Calculated properties

BeHg3SeTe3 in Amm2 / r2SCAN meta-GGA / bulk elastic modulus 46 GPa
Pu2Au2In in P4/mbm / DFT (PBEsol) (remark: not the ground state) / bulk elastic modulus 84 GPa
HfCoGe2 in P4/nmm / SevenNet-0 (machine-learned potential) / bulk elastic modulus 117 GPa
BaSr2CdTe4 in P2/m / r2SCAN meta-GGA / bulk elastic modulus 34 GPa
Bi2ScS4Cl in C2/m / PET-OMAD-S (machine-learned potential) / bulk elastic modulus 49 GPa
ZrTi2SnS8 in C2/m / PET-MAD-S 1.6 (machine-learned potential) / bulk elastic modulus 48 GPa
Cu3Se2 in R32 / DFT (PBEsol) / bulk elastic modulus 85 GPa
BaSr2MgTe4 in Imma / SevenNet-l3i5 (machine-learned potential) / bulk elastic modulus 33 GPa